compound  space group  case  method  remark  result
tetragonal Al4Co5Ti  P4/mmm  -  DFT (PBEsol)  -  reflectance (589 nm) 51.94 %; real part of the complex refractive index at 589 nm 3.391; real part of the complex refractive index at 193 nm 1.886; imaginary refractive index (193 nm) 2.280
tetragonal CuSiP2  I-42d  ε_[100] = -2.4%, uniaxial  DFT (PBEsol)  -  computed bandgap energy 0.00 eV
tetragonal Cu2SrO2  I41/amd  -  PET-MAD-S 1.6+D3(BJ) (machine-learned potential)  -  atomic volume 14.3 Å3/atom
tetragonal ZnNa2GeTe4  I-4  -  PET-OMat-S (machine-learned potential)  without LO-TO splitting  maximum zone-center phonon frequency (no LO-TO splitting) 214 cm⁻¹
trigonal TiNb2VN4  P3m1  -  MACE-MPA-0 (machine-learned potential)  -  atomic volume 10.1 Å3/atom
tetragonal CdAg4La5  P4/mmm  -  MACE-MPA-0 (machine-learned potential)  -  atomic volume 28.6 Å3/atom
cubic BaCsP  F-43m  -  DFT (PBEsol)  -  hole effective mass (harmonic mean over directions) 0.899 mₑ; isotropic shear modulus μ (Hill approximation) 6.35 GPa; E_Hill 17.41 GPa; elastic constant C11 41.52 GPa; elastic constant C12 12.97 GPa
β-tellurium trioxide  -  -  DFT (r2SCAN)  -  elastic constant C44 186.4 GPa; Poisson's ratio (Voigt–Reuss–Hill average) 0.116; longitudinal wave velocity of the polycrystalline aggregate 6.523 km/s; polycrystalline transverse sound velocity 4.299 km/s; θD from elastic constants 621.1 K